Calculated properties

r²SCAN+rVV10 predicts that the band of the antisymmetric Ge-H stretch of GeH3 bonded to Si (4 modes per cell) at the reacting site after the step Ge2H6(g) → GeH3* + GeH3* (at the two atoms of one dimer (bare Si and bare Si)) on H/Si(001)-(2×1) (fully covered apart from the reacting sites) (slab model with a cell area of 2.4 nm²) (remark: not checked against measurements; this method's intensities are noisy on Si and Ge, and weak ones by twofold or more; the product may have lower forms) has an infrared band strength per cell for out-of-plane polarisation of 17 km/mol.

rev-vdW-DF2 gives the band of the skeletal bend at C bonded to two C and Si (mixed with the C-C stretch of CH bonded to two C; Si-C stretch of C bonded to two C and Si; one mode per cell) at the reacting site after the step O-H* + SiPh(OMe)3 → O-SiPh(OMe)2* + MeOH on amorphous SiO2 surface carrying 4.1 × 10¹⁴ OH/cm² (slab model with a cell area of 1.5 nm²) (remark: not checked against measurements; one small patch, and a learned potential made the glass; the product may have lower forms) an infrared band strength per cell for out-of-plane polarisation of 15 km/mol.